DFT results

amorphous In39Sn39Ga22 oxide by r²SCAN+rVV10 (remark: a learned potential made the glass) → vibrational specific heat (harmonic, T = 500 K) 0.452 J g⁻¹ K⁻¹, vibrational specific heat (harmonic, T = 600 K) 0.466 J g⁻¹ K⁻¹
a-(Al<sub>2</sub>O<sub>3</sub>)<sub>0.538</sub>(SiO<sub>2</sub>)<sub>0.462</sub> by r²SCAN+rVV10 (remark: a learned potential made the glass) → vibrational specific heat (harmonic, T = 500 K) 1.00 J g⁻¹ K⁻¹, vibrational specific heat (harmonic, T = 600 K) 1.06 J g⁻¹ K⁻¹
a-C<sub>57</sub>Si<sub>22</sub>H<sub>21</sub> (density 2.175 g/cm³) by r²SCAN+rVV10 (remark: a learned potential made the glass) → vibrational specific heat (harmonic, T = 100 K) 0.214 J g⁻¹ K⁻¹, vibrational specific heat (harmonic, T = 150 K) 0.389 J g⁻¹ K⁻¹, vibrational specific heat (harmonic, T = 200 K) 0.557 J g⁻¹ K⁻¹, vibrational specific heat (harmonic, T = 250 K) 0.710 J g⁻¹ K⁻¹, vibrational specific heat (harmonic, T = 300 K) 0.846 J g⁻¹ K⁻¹, vibrational specific heat (harmonic, T = 400 K) 1.07 J g⁻¹ K⁻¹
a-(SiO<sub>2</sub>)<sub>0.81</sub>(P<sub>2</sub>O<sub>5</sub>)<sub>0.119</sub>(K<sub>2</sub>O)<sub>0.071</sub> by r²SCAN+rVV10 (remark: a learned potential made the glass) → vibrational specific heat (harmonic, T = 500 K) 0.945 J g⁻¹ K⁻¹, vibrational specific heat (harmonic, T = 600 K) 1.01 J g⁻¹ K⁻¹
a-Si<sub>0.59</sub>Al<sub>0.41</sub>O<sub>0.77</sub>N<sub>0.68</sub> by r²SCAN+rVV10 (remark: a learned potential made the glass) → vibrational specific heat (harmonic, T = 500 K) 0.980 J g⁻¹ K⁻¹, vibrational specific heat (harmonic, T = 600 K) 1.04 J g⁻¹ K⁻¹
amorphous Si52B24P17Zn7 oxide by r²SCAN+rVV10 (remark: a learned potential made the glass) → vibrational specific heat (harmonic, T = 500 K) 0.962 J g⁻¹ K⁻¹, vibrational specific heat (harmonic, T = 600 K) 1.03 J g⁻¹ K⁻¹
a-(Ta<sub>2</sub>O<sub>5</sub>)<sub>0.389</sub>(PbO)<sub>0.403</sub>(TiO<sub>2</sub>)<sub>0.111</sub>(GeO<sub>2</sub>)<sub>0.097</sub> by r²SCAN+rVV10 (remark: a learned potential made the glass) → vibrational specific heat (harmonic, T = 500 K) 0.329 J g⁻¹ K⁻¹, vibrational specific heat (harmonic, T = 600 K) 0.340 J g⁻¹ K⁻¹
a-(SiO<sub>2</sub>)<sub>0.701</sub>(Al<sub>2</sub>O<sub>3</sub>)<sub>0.299</sub> by r²SCAN+rVV10 (remark: a learned potential made the glass) → vibrational specific heat (harmonic, T = 100 K) 0.253 J g⁻¹ K⁻¹, vibrational specific heat (harmonic, T = 150 K) 0.412 J g⁻¹ K⁻¹, vibrational specific heat (harmonic, T = 200 K) 0.549 J g⁻¹ K⁻¹, vibrational specific heat (harmonic, T = 250 K) 0.664 J g⁻¹ K⁻¹, vibrational specific heat (harmonic, T = 300 K) 0.758 J g⁻¹ K⁻¹, vibrational specific heat (harmonic, T = 400 K) 0.898 J g⁻¹ K⁻¹
amorphous Hf56La27Si17 oxynitride with 34% N by r²SCAN+rVV10 (remark: a learned potential made the glass) → vibrational specific heat (harmonic, T = 100 K) 0.130 J g⁻¹ K⁻¹, vibrational specific heat (harmonic, T = 150 K) 0.187 J g⁻¹ K⁻¹, vibrational specific heat (harmonic, T = 200 K) 0.232 J g⁻¹ K⁻¹, vibrational specific heat (harmonic, T = 250 K) 0.265 J g⁻¹ K⁻¹, vibrational specific heat (harmonic, T = 300 K) 0.290 J g⁻¹ K⁻¹, vibrational specific heat (harmonic, T = 400 K) 0.324 J g⁻¹ K⁻¹
a-Hf<sub>0.64</sub>Al<sub>0.36</sub>O<sub>0.78</sub>N<sub>0.69</sub> by r²SCAN+rVV10 (remark: a learned potential made the glass) → vibrational specific heat (harmonic, T = 500 K) 0.368 J g⁻¹ K⁻¹, vibrational specific heat (harmonic, T = 600 K) 0.382 J g⁻¹ K⁻¹
amorphous As10Ge9In8Te73 by r²SCAN+rVV10 (remark: a learned potential made the glass) → vibrational specific heat (harmonic, T = 500 K) 0.212 J g⁻¹ K⁻¹, vibrational specific heat (harmonic, T = 600 K) 0.213 J g⁻¹ K⁻¹
a-Zr<sub>0.73</sub>Hf<sub>0.27</sub>O<sub>0.82</sub>N<sub>0.79</sub> by r²SCAN+rVV10 (remark: a learned potential made the glass) → vibrational specific heat (harmonic, T = 500 K) 0.418 J g⁻¹ K⁻¹, vibrational specific heat (harmonic, T = 600 K) 0.432 J g⁻¹ K⁻¹